Calculated properties

GaN (wurtzite), Zn content 8.33% and Hf content 8.33% of cation sites, (0001) growth plane, 0% biaxial strain, disorder represented by a single quasi-random Ga40Zn4Hf4N48 supercell / r2SCAN+rVV10 / effective coordination number of Ga 4.0 / mean bond length of Ga 1.948 Å / effective coordination number of Zn 4.0 / mean bond length of Zn 2.033 Å / effective coordination number of Hf 4.0 / mean bond length of Hf 2.039 Å
(Ca, Ta)-codoped GaN in the rocksalt structure (33.3% and 16.7% of cation sites, respectively), fully relaxed, single Ga24Ca16Ta8N48 SQS / r2SCAN+rVV10 / effective coordination number of Ga 4.3 / mean bond length of Ga 2.042 Å / effective coordination number of Ta 4.8 / mean bond length of Ta 2.058 Å / effective coordination number of Ca 5.5 / mean bond length of Ca 2.414 Å
Lu-doped wurtzite GaN with Lu on 8.33% of cation sites, fully relaxed, single Ga44Lu4N48 SQS / r2SCAN+rVV10 / effective coordination number of Ga 4.0 / mean bond length of Ga 1.951 Å / effective coordination number of Lu 4.0 / mean bond length of Lu 2.145 Å / effective coordination number of N 3.9 / mean bond length of N 1.959 Å
GaN in the flat-layer P6_3/mmc-type hexagonal structure (planarity imposed), cation sites 18.8% occupied by Ge and 6.25% vacant for charge neutrality, fully relaxed, single Ga36Ge9N48 SQS / r2SCAN+rVV10 / effective coordination number of Ga 3.6 / mean bond length of Ga 1.935 Å / effective coordination number of Ge 3.8 / mean bond length of Ge 1.874 Å / effective coordination number of N 3.5 / mean bond length of N 1.923 Å
layered hexagonal GaN alloyed with Nd (33.3% of the cation sublattice), flat layers imposed, fully relaxed, single Ga32Nd16N48 SQS / r2SCAN+rVV10 / effective coordination number of Ga 3.5 / mean bond length of Ga 1.958 Å / effective coordination number of Nd 4.3 / mean bond length of Nd 2.347 Å / effective coordination number of N 2.9 / mean bond length of N 1.997 Å
wurtzite GaN with Lu on 16.7% of the cation sites, (0001) film at +1% biaxial strain, one quasi-random Ga40Lu8N48 cell / r2SCAN+rVV10 / effective coordination number of Ga 4.0 / mean bond length of Ga 1.965 Å / effective coordination number of Lu 4.0 / mean bond length of Lu 2.166 Å / effective coordination number of N 3.8 / mean bond length of N 1.984 Å
Y-doped wurtzite GaN with Y on 8.33% of cation sites, (0001) growth plane, 0% biaxial strain, disorder represented by a single quasi-random Ga44Y4N48 supercell / r2SCAN+rVV10 / effective coordination number of Ga 4.0 / mean bond length of Ga 1.952 Å / effective coordination number of Y 4.0 / mean bond length of Y 2.200 Å / effective coordination number of N 3.9 / mean bond length of N 1.961 Å
zinc blende GaN with Mg on 4.17% of the cation sites and O on 4.17% of the anion sites, stress-free, one quasi-random Ga46Mg2N46O2 cell / r2SCAN+rVV10 / effective coordination number of Ga 4.0 / mean bond length of Ga 1.943 Å / effective coordination number of Mg 4.0 / mean bond length of Mg 2.025 Å / effective coordination number of N 4.0 / mean bond length of N 1.943 Å
rock salt GaN with Mg on 33.3% of the cation sites and Nb on 16.7% of the cation sites, stress-free, one quasi-random Ga24Mg16Nb8N48 cell / r2SCAN+rVV10 / effective coordination number of Ga 5.6 / mean bond length of Ga 2.112 Å / effective coordination number of Nb 5.4 / mean bond length of Nb 2.075 Å / effective coordination number of Mg 5.9 / mean bond length of Mg 2.193 Å
Ca-Nb co-doped h-BN-like GaN (4.17% Ca, 2.08% Nb of cation sites), constrained to be planar, fully relaxed, single Ga45Ca2NbN48 SQS / r2SCAN+rVV10 / effective coordination number of Ga 3.6 / mean bond length of Ga 1.950 Å / effective coordination number of Ca 4.6 / mean bond length of Ca 2.242 Å / effective coordination number of Nb 4.0 / mean bond length of Nb 1.978 Å
hexagonal wurtzite GaN with a cation-site Be fraction of 8.33% and an anion-site O fraction of 8.33%, fully relaxed, single Ga44Be4N44O4 SQS / r2SCAN+rVV10 / effective coordination number of Ga 4.0 / mean bond length of Ga 1.937 Å / effective coordination number of Be 3.4 / mean bond length of Be 1.756 Å / effective coordination number of N 3.9 / mean bond length of N 1.916 Å
hexagonal GaN (layered, basal planes fixed flat) with 18.8% Be cation-site occupancy and a compensating N-site vacancy fraction of 6.25%, fully relaxed, single Ga39Be9N45 SQS / r2SCAN+rVV10 / effective coordination number of Ga 3.8 / mean bond length of Ga 1.951 Å / effective coordination number of Be 2.9 / mean bond length of Be 1.720 Å / effective coordination number of N 3.5 / mean bond length of N 1.888 Å
layered hexagonal (held flat) GaN with Sc on 37.5% of the cation sites, stress-free, one quasi-random Ga30Sc18N48 cell / r2SCAN+rVV10 / effective coordination number of Ga 4.1 / mean bond length of Ga 2.007 Å / effective coordination number of Sc 4.7 / mean bond length of Sc 2.125 Å / effective coordination number of N 4.3 / mean bond length of N 2.049 Å
zinc blende GaN with Zn on 8.33% of the cation sites and Ti on 8.33% of the cation sites, stress-free, one quasi-random Ga40Zn4Ti4N48 cell / r2SCAN+rVV10 / effective coordination number of Ga 4.0 / mean bond length of Ga 1.945 Å / effective coordination number of Ti 4.0 / mean bond length of Ti 1.922 Å / effective coordination number of Zn 4.0 / mean bond length of Zn 2.019 Å
wurtzite GaN with Y on 33.3% of the cation sites, (0001) film at 0% biaxial strain, one quasi-random Ga32Y16N48 cell / r2SCAN+rVV10 / effective coordination number of Ga 3.9 / mean bond length of Ga 1.973 Å / effective coordination number of Y 4.0 / mean bond length of Y 2.232 Å / effective coordination number of N 3.6 / mean bond length of N 2.021 Å
layered hexagonal (held flat) GaN with Sc on 50% of the cation sites, clamped to the wurtzite phase's (0001) plane at -1% biaxial strain, one quasi-random Ga24Sc24N48 cell / r2SCAN+rVV10 / effective coordination number of Ga 3.2 / mean bond length of Ga 1.880 Å / effective coordination number of Sc 4.1 / mean bond length of Sc 2.054 Å / effective coordination number of N 3.4 / mean bond length of N 1.954 Å
zinc blende GaN co-doped with 16.7% Ca and 8.33% Ta on the cation sites, fully relaxed, single Ga36Ca8Ta4N48 SQS / r2SCAN+rVV10 / effective coordination number of Ga 3.9 / mean bond length of Ga 1.956 Å / effective coordination number of Ta 3.9 / mean bond length of Ta 1.948 Å / effective coordination number of Ca 3.9 / mean bond length of Ca 2.264 Å
wurtzite GaN with Sr on 4.17% of the cation sites and Hf on 4.17% of the cation sites, stress-free, one quasi-random Ga44Sr2Hf2N48 cell / r2SCAN+rVV10 / effective coordination number of Ga 4.0 / mean bond length of Ga 1.951 Å / effective coordination number of Sr 4.0 / mean bond length of Sr 2.367 Å / effective coordination number of Hf 4.0 / mean bond length of Hf 2.042 Å
GaN (wurtzite), Ca content 8.33% and Ti content 8.33% of cation sites, fully relaxed, single Ga40Ca4Ti4N48 SQS / r2SCAN+rVV10 / effective coordination number of Ga 3.9 / mean bond length of Ga 1.949 Å / effective coordination number of Ca 4.0 / mean bond length of Ca 2.254 Å / effective coordination number of Ti 3.9 / mean bond length of Ti 1.940 Å
gallium-doped ZrO2 in the polar Pca2_1 phase, Ga on 6.25% of cation sites with compensating V_O on 1.56% of O sites, fully relaxed, single Zr30Ga2O63 SQS / r2SCAN+rVV10 / effective coordination number of Ga 4.9 / mean bond length of Ga 1.956 Å / effective coordination number of Zr 6.6 / mean bond length of Zr 2.139 Å / effective coordination number of O 3.3 / mean bond length of O 2.127 Å
Y-doped wurtzite Ga0.75Sc0.25N with Y on 8.33% of cation sites, fully relaxed, single Ga32Sc12Y4N48 SQS / r2SCAN+rVV10 / effective coordination number of Ga 4.0 / mean bond length of Ga 1.962 Å / effective coordination number of Y 4.0 / mean bond length of Y 2.212 Å / effective coordination number of Sc 4.0 / mean bond length of Sc 2.086 Å
La-doped wurtzite GaN with La on 8.33% of cation sites, (0001) growth plane, -2% biaxial strain, disorder represented by a single quasi-random Ga44La4N48 supercell / r2SCAN+rVV10 / effective coordination number of Ga 4.0 / mean bond length of Ga 1.938 Å / effective coordination number of La 4.0 / mean bond length of La 2.304 Å / effective coordination number of N 3.8 / mean bond length of N 1.943 Å
wurtzite GaN with substitutional Zn on 12.5% of cations, charge-compensated by N vacancies on 4.17% of the N sublattice, fully relaxed, single Ga42Zn6N46 SQS / r2SCAN+rVV10 / effective coordination number of Ga 3.9 / mean bond length of Ga 1.940 Å / effective coordination number of Zn 3.2 / mean bond length of Zn 1.957 Å / effective coordination number of N 4.0 / mean bond length of N 1.942 Å
Y-doped wurtzite GaN with Y on 16.7% of cation sites, (0001) growth plane, -2% biaxial strain, disorder represented by a single quasi-random Ga40Y8N48 supercell / r2SCAN+rVV10 / effective coordination number of Ga 4.0 / mean bond length of Ga 1.943 Å / effective coordination number of Y 4.0 / mean bond length of Y 2.196 Å / effective coordination number of N 3.8 / mean bond length of N 1.961 Å